First-principles data

compound & functional & result \\
\hline
ZnSnAs$_2$ (110) with a Ti (10$\bar{1}$1) overlayer & r²SCAN+rVV10 & minimum interfacial distance 2.48 Å; interface dipole potential step ΔV -0.73 eV \\
hexagonal CdS (0001)A with an YbPd (111) overlayer & r²SCAN+rVV10 & minimum interfacial distance 2.40 Å; interface dipole potential step ΔV -1.05 eV \\
SnO (001) with a ZrB$_{12}$ (100) overlayer & r²SCAN+rVV10 & minimum interfacial distance 2.41 Å; interface dipole potential step ΔV 1.01 eV \\
P-6m2 WC(10-10) on F-43m VFeSb(100) & r²SCAN+rVV10 & minimum interfacial distance 1.91 Å; interface dipole potential step ΔV 1.36 eV \\
Fm-3m Co2MnSi(110) on P63/m Si3N4(10-10) & r²SCAN+rVV10 & minimum interfacial distance 2.06 Å; interface dipole potential step ΔV -0.69 eV \\
R-3m LiPb(01-12) on P2/c InNbO4(010) & r²SCAN+rVV10 & minimum interfacial distance 1.92 Å; interface dipole potential step ΔV -0.31 eV \\
Pmmn Ag3Sn(001) on Pnma GeSe(100) & r²SCAN+rVV10 & minimum interfacial distance 2.74 Å; interface dipole potential step ΔV 0.15 eV \\
P6/mmm BaAg5(10-10) on I-42d ZnSiAs2(100) & r²SCAN+rVV10 & minimum interfacial distance 2.52 Å; interface dipole potential step ΔV -1.82 eV \\
rhombohedral LaAlO$_3$ (01$\bar{1}$2) with an InPO$_4$ (011) overlayer & r²SCAN+rVV10 & minimum interfacial distance 2.03 Å \\
tetragonal HfO$_2$ (101) with a Pm (0001) overlayer & r²SCAN+rVV10 & minimum interfacial distance 2.50 Å; interface dipole potential step ΔV 0.92 eV \\
MoSi2(001) on a K2PtCl4(111) substrate & r²SCAN+rVV10 & minimum interfacial distance 2.17 Å; interface dipole potential step ΔV 0.58 eV \\
ZrSe$_3$ (001) with a TaC (100) overlayer & r²SCAN+rVV10 & minimum interfacial distance 2.89 Å; interface dipole potential step ΔV -1.39 eV \\
ZnTe (110) with a Sm (0001) overlayer & r²SCAN+rVV10 & minimum interfacial distance 2.89 Å; interface dipole potential step ΔV -0.73 eV \\
hexagonal GaN (10$\bar{1}$0) with a Sr (10$\bar{1}$0) overlayer & r²SCAN+rVV10 & minimum interfacial distance 2.42 Å; interface dipole potential step ΔV -1.84 eV \\
Cu$_2$ZnSnSe$_4$ (100) with an AlB2-type YSi$_2$ (10$\bar{1}$0) overlayer & r²SCAN+rVV10 & minimum interfacial distance 2.24 Å; interface dipole potential step ΔV -0.13 eV \\
InSbS$_3$ (001) with an Ir (110) overlayer & r²SCAN+rVV10 & minimum interfacial distance 2.29 Å; interface dipole potential step ΔV 0.25 eV \\
rhombohedral MoS$_2$ (0001) with a K (110) overlayer & r²SCAN+rVV10 & minimum interfacial distance 3.05 Å; interface dipole potential step ΔV -2.30 eV \\
ZnAs$_2$ (100) with a TiAl (110) overlayer & r²SCAN+rVV10 & minimum interfacial distance 2.44 Å; interface dipole potential step ΔV 0.24 eV \\
Im-3m Cr(100) on Pnma YF3(010) & r²SCAN+rVV10 & minimum interfacial distance 2.10 Å; interface dipole potential step ΔV 0.65 eV \\
P6/mmm ScB2(0001) on Pnnm RuAs2(001) & r²SCAN+rVV10 & minimum interfacial distance 2.13 Å; interface dipole potential step ΔV 1.04 eV \\
Pbcn Mo2C(010) on I4/mmm Ba2ZrO4(110) & r²SCAN+rVV10 & minimum interfacial distance 2.05 Å; interface dipole potential step ΔV 1.48 eV \\
NbO$_2$ (101) with a TiAl$_3$ (101) overlayer & r²SCAN+rVV10 & minimum interfacial distance 1.77 Å; interface dipole potential step ΔV 0.89 eV \\
InAs (100) with a VP (10$\bar{1}$0) overlayer & r²SCAN+rVV10 & minimum interfacial distance 2.54 Å; interface dipole potential step ΔV -0.22 eV \\
Fm-3m Ag(100) on P42/mnm GeO2(100) & r²SCAN+rVV10 & minimum interfacial distance 2.35 Å; interface dipole potential step ΔV -1.17 eV \\
orthorhombic BaTiO$_3$ (100) with a ScPt$_3$ (100) overlayer & r²SCAN+rVV10 & minimum interfacial distance 2.28 Å; interface dipole potential step ΔV 0.19 eV \\
Pmmn TaNi3(100) on R3m InGaZnO4(11-20) & r²SCAN+rVV10 & minimum interfacial distance 1.94 Å; interface dipole potential step ΔV 0.71 eV \\
SiO$_2$ (001) [I$\bar{4}$2d] with a ZrTe$_2$ (0001) overlayer & r²SCAN+rVV10 & minimum interfacial distance 2.04 Å; interface dipole potential step ΔV -1.10 eV \\
SrTiO$_3$ (100) with a HoAs (100) overlayer & r²SCAN+rVV10 & minimum interfacial distance 2.57 Å; interface dipole potential step ΔV -0.10 eV \\
ZnGa$_2$O$_4$ (111) with an YB$_6$ (111) overlayer & r²SCAN+rVV10 & minimum interfacial distance 1.57 Å; interface dipole potential step ΔV 2.56 eV \\
BiInO$_3$ (110) with a VN (100) overlayer & r²SCAN+rVV10 & minimum interfacial distance 1.94 Å; interface dipole potential step ΔV 0.27 eV \\
InSe (0001) [P6$_3$/mmc] with a Pm (0001) overlayer & r²SCAN+rVV10 & minimum interfacial distance 2.74 Å; interface dipole potential step ΔV -1.68 eV \\
YNiBi (110) with a PrPt$_2$ (110) overlayer & r²SCAN+rVV10 & minimum interfacial distance 2.36 Å; interface dipole potential step ΔV 0.00 eV \\